First-principles data

- dissociation of adsorbed cyclo[C(CH(CH$_3$)$_2$)CH$_2$CH$_2$CH(CH$_3$)CHCH] into cyclo[C(CH(CH$_3$)$_2$)CH$_2$CH$_2$C(CH$_3$)CHCH]* and H* on Ru(0001): rev-vdW-DF2 d(C–H) at the transition state for the bond being cleaved 1.45 Å, imaginary frequency of the transition state (magnitude, rigid slab) 723 cm⁻¹, transition-state net Bader charge of the adsorbate -0.28 e, ZPE correction to the forward barrier -0.11 eV
- the reaction cyclo[CH2CH2CH2CH2CH2]* → cyclo[CH2CH2CH2CH2CH]* + H* on Rh(111): rev-vdW-DF2 d(C–H) at the transition state for the bond being cleaved 1.56 Å, imaginary frequency of the transition state (magnitude, rigid slab) 765 cm⁻¹, transition-state net Bader charge of the adsorbate 0.02 e, ZPE correction to the forward barrier -0.13 eV
- reaction Mo(CH2CHCH2)Cp(CO)2* → Mo(cyclo[CCHCHCHCH])(CH2CHCH2)(CO)2* + H* on Mo(110) precovered with 1.7 CH2CHCH2 per nm², 1.75 nm² cell: rev-vdW-DF2 d(C–H) at the transition state for the bond being cleaved 1.44 Å, imaginary frequency of the transition state (magnitude, rigid slab) 849 cm⁻¹, transition-state net Bader charge of the adsorbate -3.27 e, ZPE correction to the forward barrier -0.18 eV
- reaction Ir(MeCp)(chd)* → Ir(cyclo[CH2CHCHCHCHCH])(MeCp)* + H* on Ir(111) precovered with 7.4 O per nm², 1.61 nm² cell, chd: 1,3-cyclohexadiene: rev-vdW-DF2 d(C–H) at the transition state for the bond being cleaved 1.52 Å, imaginary frequency of the transition state (magnitude, rigid slab) 477 cm⁻¹, transition-state net Bader charge of the adsorbate 0.67 e, ZPE correction to the forward barrier -0.10 eV